Simulation summary

Calculations on Ir₂RhP₃I₅Cl (space group Cm, no. 8) with r2SCAN+rVV10 (remark: doubtful: it includes the strain energy of another functional's geometry) yield an energy of mixing from Rh3P3I5Cl and Ir3P3I5Cl in the P31m structure of -2.079 meV/atom.